With r²SCAN, we obtain for Y on Ta's site in amorphous Ta39Al14N47 (mean over sites) (remark: a learned potential made the glass) a Bader charge of Y of 1.73 e, a Bader volume of Y of 13.1 Å³, a magnetic moment of Y of 0 μB and a distance from Y to its nearest atom of 2.26 Å.
With r²SCAN, we obtain for yttrium diffusion by exchange with a vacancy in nickel disilicide (#225) (on the Ni sublattice, in a pair with one Ni vacancy) a Bader charge of Y (at the transition state) of 1.44 e, a magnetic moment of Y (at the transition state) of 0 μB, a relaxation volume (at the transition state) of 20.8 Å³, a shortest Y-Si distance (at the transition state) of 2.61 Å and a shortest Y-Ni distance (at the transition state) of 2.75 Å.